First-principles data

[r2SCAN+rVV10] α-cristobalite SiO2(101) surface with 2.4 trimethylsiloxy and 2.4 OH groups per nm², band of the antisymmetric Si-C stretch of CH3 bonded to Si (mixed with the rock of CH3 bonded to Si; motion of the slab's own bonds; one mode per cell) at the reacting site before the step O-H* + HfCl4 → O-HfCl3* + HCl, computational cell 1.6 nm² in area (remark: one of several forms of this termination; less sure, as it couples to atoms that were held): share of the assigned vibration in the band = 49 %